Computed values

crystal; space group; functional; result
rhombohedral CsKPtH2; R3m, #160; PBEsol; "lowest zone-center optical phonon frequency (negative if imaginary) 58.20 cm-1; orientationally averaged electronic relative permittivity ε_r,∞ 3.471; mean long-wavelength refractive index 1.863; n_e − n_o -0.095"
tetragonal Hf2RhAu3; P4mm, #99; HSE06; lowest zone-center optical phonon frequency (negative if imaginary) 70.73 cm-1